formula	case	theory	remark	⁶⁷Zn quadrupolar coupling constant C_Q [MHz]	quadrupolar asymmetry
amorphous-phase InGaZnO4	Zn atom (bonded to 5 O at 2.02 to 2.18 Å), non-defective cell, melt-quench realization 5	r2SCAN meta-GGA	such values missed their lab check; a learned potential made the glass	20.8	0.77